| crystal | case | method | remark | shortest Ru-Cu bond length between adsorbate and surface [Å] |
|---|---|---|---|---|
| Ru(EtCp)2 on bare Cu(100) | molecularly adsorbed at 0.99 per nm² | rev-vdW-DF2 | partly dissociated, with a bond stretched by over 18% | 2.59 |